According to PBE0-D3(BJ)/SMD//B3LYP-D4 with no outer waters, the aqueous conversion of [Ti(C6H13NO3)(OH)2] (distorted octahedral, singlet, ligand bound by 2 alcohol O, 1 alcohol OH and 1 amine N, protonated at coordinated alcohol O) to [Ti(C6H12NO3)(OH)] (trigonal bipyramidal, singlet, ligand bound by 3 alcohol O and 1 amine N) (balanced by liquid water; ligand, in any protonation state: triethanolamine) (remark: not checked against measurements) has a standard Gibbs energy change at 25 °C of -22.1 kJ/mol.
At the ωB97M-V/SMD//B3LYP-D4 with no outer waters level, the aqueous conversion of [Cu(C4H5NO4)(H2O)2] (square pyramidal, doublet, ligand bound by 1 amine N and 2 carboxyl O) to [Cu(C4H5NO4)(H2O)4] (octahedral, doublet, ligand bound by 1 amine N and 1 carboxyl O) (balanced by liquid water; ligand, in any protonation state: L-aspartate) (remark: not checked against measurements) shows a standard Gibbs energy change at 25 °C of 1.6 kJ/mol.
According to r2SCAN-D4/SMD//B3LYP-D4 with no outer waters, the aqueous conversion of [Au(C2H4NO2)2]⁺ (square planar, singlet, ligand bound by 2 amine N and 2 carboxyl O) to [Au(C2H4NO2)(C2H5NO2)(OH)]⁺ (square planar, singlet, ligand bound by 2 amine N and 1 carboxyl O, protonated at carboxyl O) (balanced by liquid water; ligand, in any protonation state: glycinate) (remark: not checked against measurements) has a standard Gibbs energy change at 25 °C of 28.0 kJ/mol.
At the ωB97M-V/SMD//B3LYP-D4 with 12 explicit outer waters and a learned potential's vibrations level, the aqueous conversion of [Pb(C2H5O7P2)(H2O)3]⁻ (square pyramidal, singlet, ligand bound by 2 phosphoryl O, protonated at alcohol O and phosphoryl O) to [Pb(C2H5O7P2)(H2O)]⁻ (trigonal pyramidal, singlet, ligand bound by 2 phosphoryl O, protonated at alcohol O and phosphoryl O) (balanced by liquid water; ligand, in any protonation state: 1-hydroxyethane-1,1-diphosphonate) (remark: not checked against measurements; unsure by about 10 kJ/mol) shows a standard Gibbs energy change at 25 °C of 5.0 kJ/mol.
At the r2SCAN-D4/SMD//B3LYP-D4 with no outer waters level, the aqueous conversion of [Mn(C3H2O4)(OH)(H2O)3]⁻ (trigonal bipyramidal, sextet, ligand bound by 1 carboxyl O) to [Mn(C3H2O4)(OH)(H2O)]⁻ (tetrahedral, sextet, ligand bound by 2 carboxyl O) (balanced by liquid water; ligand, in any protonation state: malonate) (remark: not checked against measurements) shows a standard Gibbs energy change at 25 °C of -9.3 kJ/mol.
According to ωB97M-V/SMD//B3LYP-D4 with 12 explicit outer waters and a learned potential's vibrations, the aqueous conversion of [Cu(C8H4O4)(H2O)4] (square pyramidal, doublet, ligand bound by 1 carboxyl O) to [Cu(C8H4O4)(H2O)3] (square pyramidal, doublet, ligand bound by 2 carboxyl O) (balanced by liquid water; ligand, in any protonation state: phthalate) (remark: not checked against measurements; unsure by about 10 kJ/mol) has a standard Gibbs energy change at 25 °C of 6.0 kJ/mol.
At the ωB97M-V/SMD//B3LYP-D4 with 12 explicit outer waters and a learned potential's vibrations level, the aqueous conversion of [BaF(OH)(H2O)4] (octahedral, singlet) to [BaF(OH)(H2O)6] (dodecahedral, singlet) (any H2O consumed or released counted as liquid water) (remark: not checked against measurements; unsure by about 10 kJ/mol) shows a standard Gibbs energy change at 25 °C of 7.0 kJ/mol.
At the LC-ωPBE-D3(BJ)/SMD//B3LYP-D4 with no outer waters level, the aqueous conversion of [Ti(H2PO4)(OH)(H2O)4]⁺ (octahedral, doublet, ligand bound by 1 phosphoryl O, protonated at phosphoryl O ×2) to [Ti(H2PO4)(OH)(H2O)3]⁺ (square pyramidal, doublet, ligand bound by 1 phosphoryl O, protonated at phosphoryl O ×2) (balanced by liquid water; ligand, in any protonation state: phosphate) (remark: not checked against measurements) shows a standard Gibbs energy change at 25 °C of 13.0 kJ/mol.
At the ωB97M-V/SMD//B3LYP-D4 with 12 explicit outer waters and a learned potential's vibrations level, the aqueous conversion of [Y(H2PO4)2(H2O)6]⁺ (square antiprismatic, singlet, ligand bound by 2 phosphoryl O, protonated at phosphoryl O ×4) to [Y(H2PO4)2(H2O)7]⁺ (capped square antiprismatic, singlet, ligand bound by 2 phosphoryl O, protonated at phosphoryl O ×4) (balanced by liquid water; ligand, in any protonation state: phosphate) (remark: not checked against measurements; unsure by about 10 kJ/mol) shows a standard Gibbs energy change at 25 °C of 40.0 kJ/mol.
According to ωB97M-V/SMD//B3LYP-D4 with no outer waters, the aqueous conversion of [RuO2(C6H6O7)(H2O)] (trigonal bipyramidal, triplet, ligand bound by 1 alcohol O and 1 carboxyl O, protonated at carboxyl O ×2) to [RuO(C6H6O7)(OH)2] (square pyramidal, singlet, ligand bound by 1 alcohol O and 1 carboxyl O, protonated at carboxyl O ×2) (balanced by liquid water; ligand, in any protonation state: citrate) (remark: not checked against measurements) has a standard Gibbs energy change at 25 °C of -18.1 kJ/mol.
At the PBE0-D3(BJ)/SMD//B3LYP-D4 with no outer waters level, the aqueous conversion of [Fe(C3H2O4)(OH)(H2O)2]⁻ (trigonal bipyramidal, quintet, ligand bound by 2 carboxyl O) to [Fe(C3H2O4)(OH)(H2O)]⁻ (tetrahedral, quintet, ligand bound by 2 carboxyl O) (balanced by liquid water; ligand, in any protonation state: malonate) (remark: not checked against measurements) shows a standard Gibbs energy change at 25 °C of 4.1 kJ/mol.
According to ωB97M-V/SMD//B3LYP-D4 with no outer waters, the aqueous conversion of [Ru(C2H5O7P2)(OH)(H2O)2] (octahedral, triplet, ligand bound by 1 alcohol O and 2 phosphoryl O, protonated at phosphoryl O ×2) to [Ru(C2H6O7P2)(OH)2(H2O)] (trigonal bipyramidal, singlet, ligand bound by 1 alcohol O and 1 phosphoryl O, protonated at phosphoryl O ×3) (balanced by liquid water; ligand, in any protonation state: 1-hydroxyethane-1,1-diphosphonate) (remark: not checked against measurements) has a standard Gibbs energy change at 25 °C of 27.9 kJ/mol.
According to LC-ωPBE-D3(BJ)/SMD//B3LYP-D4 with no outer waters, the aqueous conversion of [Sr(C6H6O7)(H2O)6] (dodecahedral, singlet, ligand bound by 2 carboxyl O, protonated at alcohol O and carboxyl O) to [Sr(C6H6O7)(H2O)7] (dodecahedral, singlet, ligand bound by 1 carboxyl O, protonated at alcohol O and carboxyl O) (balanced by liquid water; ligand, in any protonation state: citrate) (remark: not checked against measurements) has a standard Gibbs energy change at 25 °C of 9.5 kJ/mol.
According to PBE0-D3(BJ)/SMD//B3LYP-D4 with no outer waters, the aqueous conversion of [Sc(C6H6O7)(H2O)4]⁺ (distorted pentagonal bipyramidal, singlet, ligand bound by 1 alcohol OH and 2 carboxyl O, protonated at carboxyl O and coordinated alcohol O) to [Sc(C6H6O7)(H2O)5]⁺ (capped trigonal prismatic, singlet, ligand bound by 2 carboxyl O, protonated at alcohol O and carboxyl O) (balanced by liquid water; ligand, in any protonation state: citrate) (remark: not checked against measurements) has a standard Gibbs energy change at 25 °C of 24.8 kJ/mol.
At the r2SCAN-D4/SMD//B3LYP-D4 with no outer waters level, the aqueous conversion of [Hg(SO4)(OH)(H2O)2]⁻ (distorted seesaw, singlet, ligand bound by 1 sulfuryl O) to [Hg(SO4)(OH)(H2O)]⁻ (T-shaped, singlet, ligand bound by 1 sulfuryl O) (balanced by liquid water; ligand, in any protonation state: sulfate) (remark: not checked against measurements) shows a standard Gibbs energy change at 25 °C of -1.3 kJ/mol.
At the r2SCAN-D4/SMD//B3LYP-D4 with no outer waters level, the aqueous conversion of [Ge(C2O4)2(OH)(H2O)]⁻ (octahedral, singlet, ligand bound by 4 carboxyl O) to [Ge(C2O4)2(OH)]⁻ (trigonal bipyramidal, singlet, ligand bound by 4 carboxyl O) (balanced by liquid water; ligand, in any protonation state: oxalate) (remark: not checked against measurements) shows a standard Gibbs energy change at 25 °C of 14.0 kJ/mol.
According to r2SCAN-D4/SMD//B3LYP-D4 with no outer waters, the aqueous conversion of [Ce(C6H6O7)(H2O)6]⁺ (capped square antiprismatic, doublet, ligand bound by 1 alcohol OH and 2 carboxyl O, protonated at carboxyl O and coordinated alcohol O) to [Ce(C6H6O7)(H2O)5]⁺ (square antiprismatic, doublet, ligand bound by 1 alcohol OH and 2 carboxyl O, protonated at carboxyl O and coordinated alcohol O) (balanced by liquid water; ligand, in any protonation state: citrate) (remark: not checked against measurements; Ce's f orbital was held fixed, which can move it by several kJ/mol) has a standard Gibbs energy change at 25 °C of 12.9 kJ/mol.
According to ωB97M-V/SMD//B3LYP-D4 with 12 explicit outer waters and a learned potential's vibrations, the aqueous conversion of [Cu(C6H8N3O2)(H2O)4]⁺ (octahedral, doublet, ligand bound by 1 amine N and 1 ring N, protonated at ring N) to [Cu(C6H8N3O2)(H2O)2]⁺ (square pyramidal, doublet, ligand bound by 1 amine N, 1 carboxyl O and 1 ring N, protonated at ring N) (balanced by liquid water; ligand, in any protonation state: L-histidinate) (remark: not checked against measurements; unsure by about 10 kJ/mol) has a standard Gibbs energy change at 25 °C of 9.0 kJ/mol.
At the r2SCAN-D4/SMD//B3LYP-D4 with no outer waters level, the aqueous conversion of [Ge(C6H4O2)2(OH)(H2O)]⁻ (octahedral, singlet, ligand bound by 4 phenolic O) to [Ge(C6H4O2)2(OH)]⁻ (trigonal bipyramidal, singlet, ligand bound by 4 phenolic O) (balanced by liquid water; ligand, in any protonation state: catecholate) (remark: not checked against measurements) shows a standard Gibbs energy change at 25 °C of -16.5 kJ/mol.
At the LC-ωPBE-D3(BJ)/SMD//B3LYP-D4 with no outer waters level, the aqueous conversion of [Cr(C2H5O7P2)(H2O)4] (octahedral, quartet, ligand bound by 2 phosphoryl O, protonated at alcohol O and phosphoryl O) to [Cr(C2H6O7P2)(OH)(H2O)3] (octahedral, quartet, ligand bound by 2 phosphoryl O, protonated at alcohol O and phosphoryl O ×2) (balanced by liquid water; ligand, in any protonation state: 1-hydroxyethane-1,1-diphosphonate) (remark: not checked against measurements) shows a standard Gibbs energy change at 25 °C of -3.3 kJ/mol.
According to PBE0-D3(BJ)/SMD//B3LYP-D4 with no outer waters, the aqueous conversion of [Fe(C2H8N2)(OH)(H2O)3]⁺ (distorted octahedral, quintet, ligand bound by 2 amine N) to [Fe(C2H8N2)(OH)(H2O)2]⁺ (trigonal bipyramidal, quintet, ligand bound by 2 amine N) (balanced by liquid water; ligand, in any protonation state: ethylenediamine) (remark: not checked against measurements) has a standard Gibbs energy change at 25 °C of -9.4 kJ/mol.
At the ωB97M-V/SMD//B3LYP-D4 with no outer waters level, the aqueous conversion of [WO(C3H2O4)(OH)(H2O)2] (distorted octahedral, doublet, ligand bound by 2 carboxyl O) to [WO(C3H2O4)(OH)(H2O)] (trigonal bipyramidal, doublet, ligand bound by 2 carboxyl O) (balanced by liquid water; ligand, in any protonation state: malonate) (remark: not checked against measurements) shows a standard Gibbs energy change at 25 °C of 18.6 kJ/mol.
According to r2SCAN-D4/SMD//B3LYP-D4 with no outer waters, the aqueous conversion of [Sr(NH2OH)(OH)(H2O)6]⁺ (dodecahedral, singlet, ligand bound by 1 amine N, protonated at O on N) to [Sr(NH2O)(H2O)7]⁺ (dodecahedral, singlet, ligand bound by 1 O on N) (balanced by liquid water; ligand, in any protonation state: hydroxylamine) (remark: not checked against measurements) has a standard Gibbs energy change at 25 °C of 6.0 kJ/mol.
According to ωB97M-V/SMD//B3LYP-D4 with 12 explicit outer waters and a learned potential's vibrations, the aqueous conversion of [La(C4H5O6)(H2O)8]²⁺ (tricapped trigonal prismatic, singlet, ligand bound by 1 carboxyl O, protonated at alcohol O ×2 and carboxyl O) to [La(C4H5O6)(H2O)6]²⁺ (square antiprismatic, singlet, ligand bound by 1 alcohol OH and 1 carboxyl O, protonated at alcohol O, carboxyl O and coordinated alcohol O) (balanced by liquid water; ligand, in any protonation state: L-tartrate) (remark: not checked against measurements; unsure by about 10 kJ/mol) has a standard Gibbs energy change at 25 °C of 9.0 kJ/mol.